DFT results

Al6Au12Mn (space group R-3, #148) by r²SCAN => worst-axis ρ0λ 19.7 ×10⁻¹⁶ Ω m², transport spin polarization Pt 6 %
Zn3AgLa6 (space group P2_1/m, #11) by r²SCAN => worst-axis ρ0λ 38.5 ×10⁻¹⁶ Ω m²
Ag3PtLa4 (space group Pmm2, #25) by r²SCAN => worst-axis ρ0λ 20.9 ×10⁻¹⁶ Ω m²
Bi4Th3La (space group Cmmm, #65) by r²SCAN+rVV10 => worst-axis ρ0λ 18.7 ×10⁻¹⁶ Ω m²
In8AuSr2 (space group P4/mmm, #123) by r²SCAN => worst-axis ρ0λ 20.1 ×10⁻¹⁶ Ω m²
Cu4Ca2GeSi (space group P-3m1, #164) by r²SCAN => worst-axis ρ0λ 30.7 ×10⁻¹⁶ Ω m²
Al4InAg3Ca2 (space group P-4m2, #115) by r²SCAN => worst-axis ρ0λ 17.0 ×10⁻¹⁶ Ω m²
AlFe2VB4 (space group Pmmm, #47) by r²SCAN => worst-axis ρ0λ 174 ×10⁻¹⁶ Ω m²
HfTa2Mn9 (space group R-3m) by r²SCAN => worst-axis ρ0λ 47.2 ×10⁻¹⁶ Ω m²
MoHf2Sb (space group P4/mmm, #123) by r²SCAN => worst-axis ρ0λ 16.9 ×10⁻¹⁶ Ω m², transport spin polarization Pt 1 %
CaMg2Au2In2 (space group R-3m) by r²SCAN => worst-axis ρ0λ 16.3 ×10⁻¹⁶ Ω m²
ZnRh2Ta (space group I4/mmm, #139) by r²SCAN => worst-axis ρ0λ 52.4 ×10⁻¹⁶ Ω m²